Simulation summary

Q: What does r2SCAN + a Boltzmann size-effect model give for orthorhombic Pd$_2$In (space group Pnma, No. 62) ((101) surface orientation, [010] transport direction, no grain boundaries, purely diffuse surface scattering) (remark: not checked against measurements; its bulk resistivity comes from a calculation that missed its lab check)?
A: The thin-film resistivity at 295 K and 5 nm thickness is 17.8 μΩ cm, the thin-film resistivity at 295 K and 10 nm thickness is 14.0 μΩ cm and the thin-film resistivity at 295 K and 20 nm thickness is 11.9 μΩ cm.

Task: estimate the r2SCAN + a Boltzmann size-effect model result for orthorhombic HfAu$_3$ (space group Pmmn, No. 59) (orientation-averaged, single crystal, fully diffuse surfaces, a < b) (remark: not checked against measurements; its bulk resistivity comes from a calculation that missed its lab check).
Answer: thin-film resistivity at 295 K and 5 nm thickness 39.5 μΩ cm, thin-film resistivity at 295 K and 10 nm thickness 31.4 μΩ cm, thin-film resistivity at 295 K and 20 nm thickness 27.3 μΩ cm and thin-film resistivity at 295 K and 50 nm thickness 24.9 μΩ cm